NaCaTiBiO6 (F-43m); PBEsol; calculated band gap 1.1 eV
Ti3Mo3CN2 (P31m); PBEsol; ΔE_f -0.8 eV atom⁻¹
Ge6H18F2N2Pd (C2/m); r2SCAN+rVV10+SOC; average electron effective mass 1.02 mₑ
C4H16Cl6N2Pt (Immm), ε_[100] = -2.4%, uniaxial; HSE06+D3(BJ); calculated min. direct gap 3.517 eV
CH7Al3O (P-1), in the CH7Ga3O lattice; LDA; average electron effective mass 1.28 mₑ
Ta4TiV3Fe4 (P2/m); r2SCAN; ΔE_f 0.0 eV atom⁻¹
kesterite-type Cu2HgSnS4; PBEsol; volumetric mass density 5.688 g/cm³; mean nearest-neighbour (NN) spacing 2.334 angstrom; cell parameter a 5.503 angstrom; lattice parameter c 11.08 angstrom; average distance from the S site to its 4 nearest neighbors 2.394 angstrom [experimental value: Cu2HgSnS4 (tetragonal, I-42m): density = 5.56 g/cm³ (experimental density)]
FeCo2Ni5 (Cmmm); PBEsol; cell parameter a 6.921 angstrom; unit-cell parameter b 7.035 angstrom; lattice parameter c 3.446 angstrom; volumetric mass density 9.246 g/cm³; mean nearest-neighbour (NN) spacing 2.441 angstrom
Bi2SbGaS6 (R3m), at 3 GPa; r2SCAN+D3(BJ); cell parameter a 3.812 angstrom; lattice parameter c 52.84 angstrom; volumetric mass density 6.008 g/cm³; mean nearest-neighbour (NN) spacing 2.637 angstrom; shortest center-to-vertex distance in the Ga coordination polyhedron 2.420 angstrom; longest center-to-vertex distance in the Ga coordination polyhedron 2.698 angstrom
Ge2Sn4Se5Te (P3m1), shear strain of +1.5% between the [1-100] and [11-20] directions; PET-OMat-S (machine-learned potential); elastic strain energy 0.437 meV/atom; shearing stress (τ) 0.350 GPa
CdHg3Te4 (I-42m), under biaxial strain of -1% in the (100) plane; r2SCAN+rVV10; V/N 35 Å3/atom
Pb3CdSe4 (P4/mmm), ε_[110] = -4.5%, uniaxial; PET-MAD-S 1.6 (machine-learned potential); elastic strain energy 22.61 meV/atom; σ_uniaxial (tensile > 0) -6.206 GPa